Q: What does r2SCAN give for monoclinic Sc2FeC2 [C2/m]?
A: The E_form is -0.45 eV atom⁻¹.